## IrCo3Cu4Te8 in R-3m, rhombohedral
PBEsol results
wavenumber of the lowest-lying optical phonon at the Brillouin zone centre (negative if imaginary): -57.99 cm^-1

## CuAg7 in I4/mmm, tetragonal
PBEsol results
wavenumber of the lowest-lying optical phonon at the Brillouin zone centre (negative if imaginary): 84.41 cm^-1

## Ti2SiN in R-3m, rhombohedral
PBEsol results
wavenumber of the lowest-lying optical phonon at the Brillouin zone centre (negative if imaginary): 179.8 cm^-1

## CaLiBN2 in I-4m2, tetragonal
PET-OMAD-S (machine-learned potential) results
wavenumber of the lowest-lying optical phonon at the Brillouin zone centre (negative if imaginary): 112.1 cm^-1

## ordered GeSe0.25Te0.75 in Cm, monoclinic
PBEsol results
wavenumber of the lowest-lying optical phonon at the Brillouin zone centre (negative if imaginary): 55.93 cm^-1

## IrMo7 in Fm-3m
SevenNet-0 (machine-learned potential) results
wavenumber of the lowest-lying optical phonon at the Brillouin zone centre (negative if imaginary): -99.64 cm^-1

## NpNa5O6 in C2/m, monoclinic, +0.75% (100) biaxial strain
r2SCAN results
wavenumber of the lowest-lying optical phonon at the Brillouin zone centre (negative if imaginary): 55.01 cm^-1
average electronic part of the relative permittivity: 3.198
directionally averaged long-wavelength refractive index: 1.788

## HgLi2SiSe4 in I-42m, tetragonal
PBEsol results
wavenumber of the lowest-lying optical phonon at the Brillouin zone centre (negative if imaginary): 39.08 cm^-1
average electronic part of the relative permittivity: 6.960
directionally averaged long-wavelength refractive index: 2.638

## Ga3Ni4Cd in R-3m, rhombohedral
MACE-MPA-0 (machine-learned potential) results
wavenumber of the lowest-lying optical phonon at the Brillouin zone centre (negative if imaginary): 69.76 cm^-1

## PbSi4O9 in C2, monoclinic
PBEsol results
wavenumber of the lowest-lying optical phonon at the Brillouin zone centre (negative if imaginary): 56.27 cm^-1
average electronic part of the relative permittivity: 3.545
directionally averaged long-wavelength refractive index: 1.883

## ordered MoSn0.5Ge0.5 in R3m, rhombohedral
PET-OMat-S (machine-learned potential) results
wavenumber of the lowest-lying optical phonon at the Brillouin zone centre (negative if imaginary): 97.69 cm^-1

## Zr2V2CN3 in Cmmm
MACE-MPA-0 (machine-learned potential) results
wavenumber of the lowest-lying optical phonon at the Brillouin zone centre (negative if imaginary): 119.0 cm^-1

## Cu2Rh4HfSi in P4/mmm, tetragonal
HSE06 results
wavenumber of the lowest-lying optical phonon at the Brillouin zone centre (negative if imaginary): 111.7 cm^-1

## ScB6As7 in R3, rhombohedral
PBEsol results
wavenumber of the lowest-lying optical phonon at the Brillouin zone centre (negative if imaginary): 70.06 cm^-1
average electronic part of the relative permittivity: 12.55
directionally averaged long-wavelength refractive index: 3.542

## VRuFeIn in F-43m
HSE06 results
wavenumber of the lowest-lying optical phonon at the Brillouin zone centre (negative if imaginary): 180.4 cm^-1

## SnGeBi4Se8 in R3m, rhombohedral
MACE-MPA-0 (machine-learned potential) results
wavenumber of the lowest-lying optical phonon at the Brillouin zone centre (negative if imaginary): 27.32 cm^-1